RPBE at r²SCAN's lattice run on gallium(III) phosphide (GaP), complex of substitutional Cd on the Ga site and interstitial H, charge 0, C3v symmetry, local vibrational mode: the highest of 4, mainly a stretch of P-H finished: harmonic wavenumber (64-site cell, one k-point) = 2506 cm-1
r²SCAN+rVV10 run on hydroxylated α-Al2O3(0001) surface with 15.3 bridging OH groups per nm², loss peak (mostly the O-H stretch of OH bonded to two Al; the lower in wavenumber of 2 such) in the infrared difference spectrum (after less before, reacting groups only, field normal to the surface, 20 cm-1 line width) of the step O-H* + MoCl5 → O-MoCl4* + HCl, lateral cell size 1.4 nm² (remark: such values missed their lab check in r2SCAN+rVV10; the product may have lower forms) finished: harmonic wavenumber = 3805 cm-1